Simulation summary

| formula | symmetry | case | functional | remark | result |
|---|---|---|---|---|---|
| tetragonal (P42/nmc) ZrO2 with Gd on 6.25% of the cation sites and compensating vacancies on 1.56% of the O sites | - | clamped to the polar phase's (001) plane at -3% biaxial strain, in its own lowest orientation, one quasi-random Zr30Gd2O63 cell | DFT-PBEsol | not checked against measurements | mean electronic dielectric constant 5.52 |
| Y3Al5O12 garnet | - | La substituting for Y (La_Y) | r2SCAN with HSE06 band edges | not converged with the cell's size; less sure for a partly filled d or f shell; a charge may not be stable; the carriers may be the host's own; the host's gap may be too narrow | acceptor ionization energy (0/-1) 6.17 eV; acceptor level (0/-1) below Ec 0.08 eV |
| amorphous In-Ga-Zn-O (In:Ga:Zn = 1:1:2) | - | O atom (bonded to 2 In and 2 Zn; 3.44 Å from the defect) at interstitial H (charge +1; as a hydroxyl; nearest metals Zn at 2.5 Å, Zn at 2.6 Å, Zn at 2.6 Å, Zn at 2.9 Å and Zn at 3.0 Å) | DFT-r2SCAN | such values missed their lab check; a learned potential made the glass; includes a lasting rearrangement of the glass | ¹⁷O quadrupolar coupling constant C_Q -2.81 MHz; EFG asymmetry parameter η 0.39 |
| Al occupying Sc sites at the coincidence-lattice interface of Al3Sc(111) against Ti-terminated TiN(111) | - | interface area per antisite atom 0.87 nm², commensurate at 1:4 surface cells, 0° twist, TiN strains -3.4% / -3.4% | DFT-r2SCAN | not checked against measurements; an idealized interface, with no sites tried inside the TiN | minimum segregation energy over all sites, relative to a substitutional site in bulk Al3Sc (negative if bound) -1.59 eV |
| gas-phase dissociative ionization e⁻ + BMe(NH2)2 → BMe(NH2)⁺ + NH2 + 2 e⁻ | - | - | PBE0-D3(BJ)//ωB97X-D3(BJ) | not checked against measurements | 0 K thermochemical limit for the reaction 11.46 eV |
| nickel silicide (NiSi) | Pnma, No. 62 | free-standing 0.47 nm diameter [001] nanowire, longitudinal transport at 300 K, one 8-atom Ni4Si4 unit per period | PBEsol on rescaled r2SCAN geometries | not checked against measurements | Sharvin conductance at a Fermi-level offset of -0.2 eV 1.39 G₀; Sharvin conductance at a Fermi-level offset of -0.1 eV 2.21 G₀; Sharvin conductance at a Fermi-level offset of +0.1 eV 2.29 G₀; Sharvin conductance at a Fermi-level offset of +0.2 eV 1.83 G₀ |
| perovskite SrHfO3 with 1 Mg for Hf and 1 O vacancy in 8 formula units | - | lowest arrangement found, stress-free, space group P1 | r2SCAN+rVV10 | not checked against measurements | average distance from Sr to its bonded neighbors 2.692 angstrom; minimum Sr bond distance d_min 2.493 angstrom; ECoN(Sr) 8; maximum strontium offset with respect to its site in the ideal structure 0.20 angstrom; average distance from Hf to its bonded neighbors 2.066 angstrom; minimum Hf bond distance d_min 1.889 angstrom |
| gaseous RuCl2Br2⁺ | - | doublet, cation of: dibromodichlororuthenium | ωB97X-D3(BJ) | - | energy of zero-point vibrations 0.132 eV; smallest harmonic wavenumber 64 cm-1; maximum harmonic wavenumber ν̃_max 510 cm-1 |
| CH2CO* → CH2* + CO* on Pt(111) | - | - | r2SCAN+rVV10//rev-vdW-DF2 | not checked against measurements | reaction energy with each species adsorbed separately -0.57 eV |
| free-standing (100) slab of monoclinic (P21/c) Hf0.5Zr0.5O2 with 6 cation layers | - | Hf planes alternating with Zr planes, NH3 coverage: 2 per 27 Å² cell on each face | r2SCAN+rVV10 | not checked against measurements; the lowest empty level may be a vacuum state; sensitive to the arrangement of H; the k-mesh can miss a band edge | Eea averaged over the two sides 0.45 eV; calculated bandgap energy (counting any surface states) 4.1 eV |
| added nitrogen atom in amorphous TaN | - | single cell, highest saddle point on the lowest-barrier percolation path, Ta neighbors at 1.93, 1.97 and 1.98 Å | DFT-r2SCAN | a learned potential made the glass | Bader charge QB of nitrogen -1.49 e; approximate partial volume of N 10.2 Å^3; greatest distance moved by a host atom (one of the nitrogen atoms) 0.41 angstrom |
| bare Rh(111) | - | N atom (bonded to H and 2 C, and to Rh of the surface) of intact adsorbed pyrrole, coverage 1.01 per nm² | PBEsol ΔSCF on r2SCAN+rVV10 geometries | not checked against measurements | core-level N 1s binding-energy shift (relative to N bonded to H and 2 C in gaseous pyrrole, after adding the adsorbate-free surface's work function) -0.66 eV |